Computed values

At the rev-vdW-DF2 level, MoO(C2H5)Cl2 adsorbed on the Mo(110) surface shows a Mo-H bond length of the adsorbed species of 2.17 angstrom, a longest Mo–Cl bond in the adsorbed species of 2.81 angstrom and a Mo-O bond length of the adsorbed species of 2.14 angstrom.